Simulation summary

Mg$_8$Hg$_8$Zn$_{16}$OS$_{31}$ (010) (Cm, no. 8) by r2SCAN meta-GGA → surface energy σ 0.47 J/m²
Zr$_3$S (310) (P4$_2$/n, no. 86) by r2SCAN meta-GGA → surface energy σ 1.59 J/m²
TaRu (101) (P4/mmm, no. 123) by r2SCAN meta-GGA → surface energy σ 2.13 J/m²
pyrite-type MgTe$_2$ (302) by r2SCAN meta-GGA → surface energy σ 0.42 J/m²